With transition-state theory on r2SCAN+rVV10, we obtain for tetrakis(dimethylamido)molybdenum adsorbed on a full inhibitor layer of acetylacetone (enol) (bound by Hacac + NH2* → C5H7O2* + NH3; 3.4 per nm²), less one molecule per cell, on amorphous Si3N4 with 4.3 NH2 and 4.3 NH per nm² (1.16 nm² cell) (remark: not checked against measurements; one patch of a glass that a learned potential made; the slab has a lower form; with estimated vibrations) a k$_{B}$ T² d ln k$_{des}$/dT for molecular desorption at 250 °C of 1.00 eV, a log10 of the prefactor of molecular desorption in s⁻¹ at 250 °C of 19.8, a base-10 logarithm of the rate constant for desorption of the intact molecule in s⁻¹ at 150 °C of 7.8, a base-10 logarithm of the rate constant for desorption of the intact molecule in s⁻¹ at 250 °C of 10.1 and a base-10 logarithm of the rate constant for desorption of the intact molecule in s⁻¹ at 350 °C of 11.7.
With transition-state theory on rev-vdW-DF2//r2SCAN+rVV10, we obtain for bis(ethylcyclopentadienyl)ruthenium adsorbed on a full inhibitor layer of benzaldehyde (bound by benzaldehyde → C7H5O* + ½ H2; 2.5 per nm²), less one molecule per cell, on bare Ru(0001) (1.57 nm² cell) (remark: not checked against measurements; with estimated vibrations) a k$_{B}$ T² d ln k$_{des}$/dT for molecular desorption at 250 °C of 0.93 eV, a base-10 logarithm of the rate constant for desorption of the intact molecule in s⁻¹ at 150 °C of 7.2, a base-10 logarithm of the rate constant for desorption of the intact molecule in s⁻¹ at 250 °C of 9.3 and a base-10 logarithm of the rate constant for desorption of the intact molecule in s⁻¹ at 350 °C of 10.7.
Calculations on Mo(CO)6 adsorbed on model native oxide of W: a-WO$_{3}$, 4.1 OH nm⁻² (lateral cell area: 1.46 nm²) with transition-state theory on HSE06-D3(BJ)//r2SCAN+rVV10 (remark: not checked against measurements; one patch of a glass that a learned potential made) yield a k$_{B}$ T² d ln k$_{des}$/dT for molecular desorption at 250 °C of 0.68 eV, a base-10 logarithm of the rate constant for desorption of the intact molecule in s⁻¹ at 150 °C of 8.6, a base-10 logarithm of the rate constant for desorption of the intact molecule in s⁻¹ at 250 °C of 10.2, a base-10 logarithm of the rate constant for desorption of the intact molecule in s⁻¹ at 350 °C of 11.2 and a base-10 logarithm of the rate constant for desorption of the intact molecule in s⁻¹ at 450 °C of 11.9.
With transition-state theory on rev-vdW-DF2//r2SCAN+rVV10, we obtain for Mo(CO)6 adsorbed on a full inhibitor layer of butylphosphonic acid (bound by BuPO3H2 + OH* → PC4H10O3* + H2O; 3.4 per nm²) on a-SiO$_{2}$ with an OH site density of 4.1 sites/nm² (lateral cell area: 1.45 nm²) (remark: not checked against measurements; one patch of a glass that a learned potential made; the slab has a lower form; with estimated vibrations) a k$_{B}$ T² d ln k$_{des}$/dT for molecular desorption at 250 °C of 0.43 eV, a base-10 logarithm of the rate constant for desorption of the intact molecule in s⁻¹ at 150 °C of 11.3, a base-10 logarithm of the rate constant for desorption of the intact molecule in s⁻¹ at 250 °C of 12.3 and a base-10 logarithm of the rate constant for desorption of the intact molecule in s⁻¹ at 350 °C of 12.9.
With transition-state theory on r2SCAN+rVV10, we obtain for tetrakis(dimethylamido)hafnium adsorbed on a full inhibitor layer of bis(dimethylamino)dimethylsilane (bound by SiMe2(NMe2)2 → SiC4H12N* + C2H6N*; 1.3 per nm²) on clean W(110) (lateral cell area: 1.48 nm²) (remark: not checked against measurements; with estimated vibrations) a k$_{B}$ T² d ln k$_{des}$/dT for molecular desorption at 250 °C of 0.66 eV, a log10 of the prefactor of molecular desorption in s⁻¹ at 250 °C of 19.1, a base-10 logarithm of the rate constant for desorption of the intact molecule in s⁻¹ at 150 °C of 11.2 and a base-10 logarithm of the rate constant for desorption of the intact molecule in s⁻¹ at 250 °C of 12.7.
Calculations on butanethiol adsorbed on NH-terminated TiN(111) (a full NH monolayer on the sites of the next N layer) (lateral cell area: 0.93 nm²) with transition-state theory on optB88-vdW//r2SCAN+rVV10 (remark: not checked against measurements) yield a k$_{B}$ T² d ln k$_{des}$/dT for molecular desorption at 250 °C of 0.57 eV, a base-10 logarithm of the rate constant for desorption of the intact molecule in s⁻¹ at 150 °C of 10.3, a base-10 logarithm of the rate constant for desorption of the intact molecule in s⁻¹ at 250 °C of 11.6, a base-10 logarithm of the rate constant for desorption of the intact molecule in s⁻¹ at 350 °C of 12.5 and a base-10 logarithm of the rate constant for desorption of the intact molecule in s⁻¹ at 450 °C of 13.1.
Calculations on pentakis(dimethylamido)tantalum adsorbed on a-HfO$_{2}$ with an OH site density of 6.7 sites/nm² (lateral cell area: 1.19 nm²) with transition-state theory on optB88-vdW//r2SCAN+rVV10 (remark: not checked against measurements; a lower, reacted state exists; one patch of a glass that a learned potential made) yield a k$_{B}$ T² d ln k$_{des}$/dT for molecular desorption at 250 °C of 1.34 eV, a base-10 logarithm of the rate constant for desorption of the intact molecule in s⁻¹ at 150 °C of 4.2, a base-10 logarithm of the rate constant for desorption of the intact molecule in s⁻¹ at 250 °C of 7.3, a base-10 logarithm of the rate constant for desorption of the intact molecule in s⁻¹ at 350 °C of 9.3 and a base-10 logarithm of the rate constant for desorption of the intact molecule in s⁻¹ at 450 °C of 10.8.
Calculations on tricarbonyl(trimethylenemethane)ruthenium adsorbed on a-InGaZnO$_{4}$ with an OH site density of 6.9 sites/nm² (lateral cell area: 1.16 nm²) with transition-state theory on ωB97M-V//r2SCAN+rVV10 (remark: not checked against measurements; one patch of a glass that a learned potential made; the slab has a lower form) yield a k$_{B}$ T² d ln k$_{des}$/dT for molecular desorption at 250 °C of 0.69 eV, a base-10 logarithm of the rate constant for desorption of the intact molecule in s⁻¹ at 150 °C of 8.9, a base-10 logarithm of the rate constant for desorption of the intact molecule in s⁻¹ at 250 °C of 10.5, a base-10 logarithm of the rate constant for desorption of the intact molecule in s⁻¹ at 350 °C of 11.5 and a base-10 logarithm of the rate constant for desorption of the intact molecule in s⁻¹ at 450 °C of 12.3.
With transition-state theory on r2SCAN+rVV10, we obtain for trimethylamine adsorbed on clean Cu(111) (lateral cell area: 0.88 nm²) a k$_{B}$ T² d ln k$_{des}$/dT for molecular desorption at 250 °C of 0.93 eV, a log10 of the prefactor of molecular desorption in s⁻¹ at 250 °C of 16.6, a base-10 logarithm of the rate constant for desorption of the intact molecule in s⁻¹ at 150 °C of 5.5, a base-10 logarithm of the rate constant for desorption of the intact molecule in s⁻¹ at 250 °C of 7.6, a base-10 logarithm of the rate constant for desorption of the intact molecule in s⁻¹ at 350 °C of 9.0 and a base-10 logarithm of the rate constant for desorption of the intact molecule in s⁻¹ at 450 °C of 10.0.
With transition-state theory on HSE06-D3(BJ)//r2SCAN+rVV10, we obtain for Mo(C6H6)2 adsorbed on a full inhibitor layer of acetylacetone (enol) (bound by Hacac + OH* → C5H7O2* + H2O; 3.6 per nm²) on a-Al$_{2}$O$_{3}$ with an OH site density of 7.2 sites/nm² (lateral cell area: 1.11 nm²) (remark: not checked against measurements; a structure isn't fully relaxed; one patch of a glass that a learned potential made; the slab has a lower form; with estimated vibrations) a k$_{B}$ T² d ln k$_{des}$/dT for molecular desorption at 250 °C of 0.59 eV, a base-10 logarithm of the rate constant for desorption of the intact molecule in s⁻¹ at 150 °C of 9.4, a base-10 logarithm of the rate constant for desorption of the intact molecule in s⁻¹ at 250 °C of 10.7 and a base-10 logarithm of the rate constant for desorption of the intact molecule in s⁻¹ at 350 °C of 11.6.
Calculations on bis(acetylacetonato)dioxomolybdenum adsorbed on a-TiO$_{2}$ with an OH site density of 4.1 sites/nm² (lateral cell area: 1.46 nm²) with transition-state theory on r2SCAN+rVV10 (remark: not checked against measurements; a lower, reacted state exists; one patch of a glass that a learned potential made) yield a k$_{B}$ T² d ln k$_{des}$/dT for molecular desorption at 250 °C of 1.68 eV, a log10 of the prefactor of molecular desorption in s⁻¹ at 250 °C of 20.6, a base-10 logarithm of the rate constant for desorption of the intact molecule in s⁻¹ at 150 °C of 0.5, a base-10 logarithm of the rate constant for desorption of the intact molecule in s⁻¹ at 250 °C of 4.3, a base-10 logarithm of the rate constant for desorption of the intact molecule in s⁻¹ at 350 °C of 6.9 and a base-10 logarithm of the rate constant for desorption of the intact molecule in s⁻¹ at 450 °C of 8.8.
Calculations on tetrakis(dimethylamido)hafnium adsorbed on a full inhibitor layer of bis(dimethylamino)dimethylsilane (bound by SiMe2(NMe2)2 + H* → SiC4H12N* + C2H7N; 2.3 per nm²), less one molecule per cell, on hydroxylated ($\bar{1}$11) surface of monoclinic ZrO$_{2}$, with 4.5 bridging OH groups per nm² (lateral cell area: 1.33 nm²) with transition-state theory on rev-vdW-DF2//r2SCAN+rVV10 (remark: not checked against measurements; with estimated vibrations) yield a k$_{B}$ T² d ln k$_{des}$/dT for molecular desorption at 250 °C of 1.37 eV, a base-10 logarithm of the rate constant for desorption of the intact molecule in s⁻¹ at 150 °C of 8.8 and a base-10 logarithm of the rate constant for desorption of the intact molecule in s⁻¹ at 250 °C of 11.9.
With transition-state theory on rev-vdW-DF2//r2SCAN+rVV10, we obtain for MoO2Cl2 adsorbed on a full inhibitor layer of butylphosphonic acid (bound by BuPO3H2 → PC4H10O3* + ½ H2; 5.9 per nm²), less one molecule per cell, on bare Mo(110) (1.54 nm² cell) (remark: not checked against measurements; the adsorbed precursor has a lower state, perhaps behind a barrier; the adsorbed precursor is ionized, so this holds only at about one per cell; the reference layer relaxed to a lower form; with estimated vibrations) a k$_{B}$ T² d ln k$_{des}$/dT for molecular desorption at 400 °C of 0.81 eV, a base-10 logarithm of the rate constant for desorption of the intact molecule in s⁻¹ at 250 °C of 8.6, a base-10 logarithm of the rate constant for desorption of the intact molecule in s⁻¹ at 400 °C of 10.4 and a base-10 logarithm of the rate constant for desorption of the intact molecule in s⁻¹ at 550 °C of 11.4.
With transition-state theory on r2SCAN+rVV10, we obtain for SiH4 adsorbed on (2×1)-reconstructed Si$_{0.5}$Ge$_{0.5}$(100) with each dimer atom capped by one H (lateral cell area: 1.22 nm²) (remark: not checked against measurements; one random arrangement of the alloy) a k$_{B}$ T² d ln k$_{des}$/dT for molecular desorption at 250 °C of 0.09 eV, a log10 of the prefactor of molecular desorption in s⁻¹ at 250 °C of 13.7, a base-10 logarithm of the rate constant for desorption of the intact molecule in s⁻¹ at 150 °C of 12.6, a base-10 logarithm of the rate constant for desorption of the intact molecule in s⁻¹ at 250 °C of 12.9, a base-10 logarithm of the rate constant for desorption of the intact molecule in s⁻¹ at 350 °C of 13.0 and a base-10 logarithm of the rate constant for desorption of the intact molecule in s⁻¹ at 450 °C of 13.0.
With transition-state theory on ωB97M-V//r2SCAN+rVV10, we obtain for acetylacetone (enol) adsorbed on a-MoO$_{3}$ surface (4.1 OH nm⁻²) representing the native oxide of molybdenum (lateral cell area: 1.46 nm²) (remark: not checked against measurements; a structure isn't fully relaxed; one patch of a glass that a learned potential made) a k$_{B}$ T² d ln k$_{des}$/dT for molecular desorption at 250 °C of 0.87 eV, a base-10 logarithm of the rate constant for desorption of the intact molecule in s⁻¹ at 150 °C of 8.1, a base-10 logarithm of the rate constant for desorption of the intact molecule in s⁻¹ at 250 °C of 10.1, a base-10 logarithm of the rate constant for desorption of the intact molecule in s⁻¹ at 350 °C of 11.4 and a base-10 logarithm of the rate constant for desorption of the intact molecule in s⁻¹ at 450 °C of 12.4.
Calculations on H2O adsorbed on a full inhibitor layer of butanethiol (bound by BuSH + OH* → C4H9S* + H2O; 3.1 per nm²) on amorphous Ta2O5 with 4.7 OH per nm² (1.27 nm² cell) with transition-state theory on HSE06-D3(BJ)//r2SCAN+rVV10 (remark: r2SCAN+rVV10 missed its lab check on layers' densities and losses; one patch of a glass that a learned potential made; the slab has a lower form) yield a k$_{B}$ T² d ln k$_{des}$/dT for molecular desorption at 250 °C of 0.70 eV, a base-10 logarithm of the rate constant for desorption of the intact molecule in s⁻¹ at 150 °C of 8.4, a base-10 logarithm of the rate constant for desorption of the intact molecule in s⁻¹ at 250 °C of 10.0, a base-10 logarithm of the rate constant for desorption of the intact molecule in s⁻¹ at 350 °C of 11.0 and a base-10 logarithm of the rate constant for desorption of the intact molecule in s⁻¹ at 450 °C of 11.8.